According to r²SCAN+rVV10, Rb2Se2 (space group P-62m) has an electron band mass of 0.42 m_e.